crystal	symmetry	functional	remark	result	expt.
rock-salt TiN	Fm-3m	derived from r²SCAN and from the RPA on formation and cohesion (on PBE's orbitals)	-	formation energy correction (RPA) 0.21 eV atom⁻¹	-
BaSrGdNbO6	F-43m	DFT-r2SCAN	the magnetic order is undecided	maximum on-site magnetic moment 6.82 μ_B; spontaneous magnetization 0.54 T; energetic preference for ferromagnetism over the lowest-lying alternative ordering 0.0 meV per magnetic atom	-
GaPO4	C2, No. 5	DFT-PBE	-	heat of formation -1.98 eV atom⁻¹	GaPO4 (trigonal, P3121): formation enthalpy -1413 kJ/mol
Ni2In	P63/mmc, No. 194	DFT-r2SCAN	-	cell volume per atom 13.7 Å^3/atom	-